DFT results

In experiments on BN (cubic, F-43m), the electron affinity is -0.3 eV. DFT (PBE) predicts that w-boron nitride(11-20) surface in P6_3mc, No. 186 (3.8 Å slab) has an E_vac − E_CBM of 4.0 eV.
r2SCAN meta-GGA predicts that neutral v_{Sn} (next to 4 Ge) in SnGeSi in P3m1, No. 156 (vs. pure elements, 24 atoms/cell) has an E_f of 2.7 eV.
PET-MAD-S 1.6 (machine-learned potential) predicts that the (001) facet of nickel diantimonide (NiSb2) in Pnnm, No. 58 (11.7 Å slab) has a surface energy γ of 1.0 J m-2.
As measured, CoCl2 (rhombohedral, R-3m) has an ordered moment of 3.1 μB (for Co, neutron diffraction). revPBE predicts that cobaltous chloride (CoCl2) in P-3m1, No. 164 has a largest single-site spin moment (m_max) of 2.463 Bohr magnetons.